- amorphous InGaZnO4 of low density (5.53 g/cm³), In atom (bonded to 6 O; 2.83 Å from the defect) at interstitial H (charge +1; as a hydroxyl; nearest metals Ga at 2.5 Å, In at 2.7 Å, In at 2.7 Å, In at 2.8 Å and Zn at 3.1 Å): LAK on r2SCAN geometries (remark: such values missed their lab check, which had only other elements; a learned potential made the glass) quadrupole coupling C_Q of ¹¹⁵In 196 MHz